Computed values

Calculations on orthorhombic K₂TaNbO₆ (Imm2) with MACE-MPA-0 (machine-learned potential) yield a ΔEf of -2.71 eV/atom.
With PET-OMat-S (machine-learned potential), we obtain for tetragonal AuPt₂Zn (P4/mmm) a ΔEf of -0.27 eV/atom.
With r²SCAN+rVV10, we obtain for VMoSSe3 (P3m1) a ΔEf of -0.87 eV/atom.
With LDA, we obtain for hexagonal Ti₃Ni₂Au₃ (P6̄2m) (remark: doubtful: it includes the strain energy of another functional's geometry) a ΔEf of -0.48 eV/atom.
Calculations on monoclinic Pb₃Zn₂Te₅ (C2/m) with PBEsol yield a ΔEf of -0.24 eV/atom.
With HSE06, we obtain for orthorhombic Ga₂Al₂PSb₃ (Amm2) (remark: doubtful: it includes the strain energy of another functional's geometry) a ΔEf of -0.30 eV/atom.
With SevenNet-0 (machine-learned potential), we obtain for Sc4P3Se (I4/mmm) a ΔEf of -1.58 eV/atom.
Calculations on BaCuGe2 (R-3m) with AM05 yield a ΔEf of -0.37 eV/atom.